amorphous Al2O3 with 7.2 OH per nm², bis(ethylbenzene)molybdenum adsorbed on a full inhibitor layer of bis(dimethylamino)dimethylsilane (bound by SiMe2(NMe2)2 + H* → SiC4H12N* + C2H7N; 1.8 per nm²), less one molecule per cell,, 1.11 nm² cell by r2SCAN+rVV10 (remark: crowded by its periodic images; one patch of a glass that a learned potential made; the slab has a lower form) -> d(Mo_ads–H_surf), shortest 2.76 Å, precursor Mo height relative to the top of the undisturbed layer (highest heavy atom) 0.1 Å, Bader net charge of the adsorbate 0.05 e
β-Si3N4(0001) with 6.0 OH and 6.0 NH per nm², bis(cyclopentadienyl)dihydridomolybdenum adsorbed, 1.50 nm² cell by r2SCAN+rVV10 (remark: the slab has a lower form) -> d(Mo_ads–H_surf), shortest 2.65 Å, Bader net charge of the adsorbate 0.09 e
Si(100)-(2×1):H with one H per dimer atom, MoO2Br2 adsorbed, slab cell with a surface area of 1.18 nm² by r2SCAN+rVV10 -> d(Mo_ads–H_surf), shortest 2.63 Å